First-principles data

TiTaNbIr intermetallic [F-43m] was studied in LDA, where its density of states within about 0.4 eV of the Fermi level equals 0.789 states/eV per atom.

YAgS2 (yttrium silver sulfide) [C2/m] was studied in PBEsol, where its bulk modulus equals 58 GPa.

The (100) facet of Ba4BiI5 (barium bismuth iodide) [Immm] (film 7.7 angstroms in thickness) was studied in PBEsol, where its surface energy equals 0.39 J/m2.

Within HSE06, MgCdTeSe [Cc] is found to have an energy of formation of -0.95 eV/atom.

Within r2SCAN, Hf_Sc (site 1 of 2) in Sc2TiO5 (scandium titanium oxide) [Cmc21] (substituted fraction x = 1/12) (remark: doubtful) is found to have a substitution energy of 0.67 eV.

O substituting for P in Ba2MgP2 [Ibam] (1 in 12) was studied in PBEsol (remark: doubtful: it relaxed to a cell whose proportions differ from the given one's by over 8%), where its substitution energy equals -1.50 eV.

N_O (next to 1 Nb and 2 Ru) in RuNbO4 (ruthenium niobium oxide) [P-421m] (substituted fraction x = 1/16) was studied in r2SCAN+D3(BJ)-ATM, where its density of states within about 0.4 eV of the Fermi level equals 0.307 states/eV per atom.

VW5Mo6 [Immm] was studied in r2SCAN, where its theoretical band gap equals 0.00 eV.